compound, space group, case, method, remark, specific surface energy [J/m²]
Li4ZnN2, R-3m, "(11-20) surface, 7.2 Å film", DFT-HSE06, -, 0.81
MgPd2Ag6, C2/m, "(001) surface, 6.0 Å film", DFT-r2SCAN, -, 1.17
InCuPd2, "P3m1, #156", "(11-20) surface plane, t_film = 4.4 Å", PET-MAD-S 1.6 (machine-learned potential), -, 1.11
Al2CuAgTe4, "I-42m, #121", "(100) surface plane, t_film = 15.2 Å", DFT-r2SCAN, -, 0.78
AuNb8, "I4/mmm, #139", "(100) surface plane, t_film = 14.5 Å", SOGGA, doubtful: it includes the strain energy of another functional's geometry, 3.19
BiAu2Mg, "P4/mmm, #123", "(110) surface plane, t_film = 4.8 Å", DFT-r2SCAN, -, 0.61
Y4CSn2, "I4/mmm, #139", "(100) surface plane, t_film = 11.8 Å", SevenNet-l3i5 (machine-learned potential), -, 0.88
Al4Ni2PtIr, "I4mm, #107", "(100) surface plane, t_film = 10.1 Å", DFT (LDA), doubtful: it includes the strain energy of another functional's geometry, 1.82
Ni3RuY4, "P4/mmm, #123", "(110) surface plane, t_film = 7.1 Å", DFT-r2SCAN, -, 1.42
FePt2, P-62m, "(10-10) surface, 6.4 Å film", DFT-HSE06, doubtful: it includes the strain energy of another functional's geometry, 1.76
SnGaMg4, "P4/mmm, #123", "(101) surface plane, t_film = 15.2 Å", r2SCAN+D3(BJ)-ATM, -, 0.72
Au2NiMg4, "R-3m, #166", "(10-10) surface plane, t_film = 6.4 Å", PET-OMat-S (machine-learned potential), -, 1.01
Al3ZnRu2, "P4/mmm, #123", "(101) surface plane, t_film = 11.7 Å", DFT-r2SCAN, -, 2.43
Ba2CoN2, I4/mmm, "(001) surface, 6.3 Å film", PBEsol+SOC, -, 0.46
Pd5Rh, "Cmmm, #65", "(100) surface plane, t_film = 7.7 Å", DFT-r2SCAN, -, 1.85
PtZnIn, F-43m, "(110) surface, 8.7 Å film", TM, doubtful: it includes the strain energy of another functional's geometry, 1.16
Co2Ru5, "R-3m, #166", "(11-20) surface plane, t_film = 5.3 Å", PET-OMat-S (machine-learned potential), -, 2.54
FeZn2, Cmcm, "(001) surface, 10.5 Å film", HISS, doubtful: it includes the strain energy of another functional's geometry, 1.12
MgRh3In2, Cmmm, "(010) surface, 20.1 Å film", DFT (LDA), doubtful: it includes the strain energy of another functional's geometry, 1.83
CdCs2AsH, "P2_1/m, #11", "(010) surface plane, t_film = 4.5 Å", DFT-r2SCAN, -, 0.26
Sc4YN5, "I4/m, #87", "(100) surface plane, t_film = 3.6 Å", PET-MAD-S 1.6+D3(BJ) (machine-learned potential), -, 1.97
Mg3La3Au2In, P-62m, "(10-10) surface, 13.1 Å film", DFT-HSE06, doubtful: it includes the strain energy of another functional's geometry, 1.02
In2AgNi2, "P3m1, #156", "(11-20) surface plane, t_film = 4.3 Å", HSEsol, doubtful: it includes the strain energy of another functional's geometry, 1.19
AlB2-type YB2, -, "(10-11) surface plane, t_film = 15.9 Å", PET-MAD-S 1.6 (machine-learned potential), -, 2.03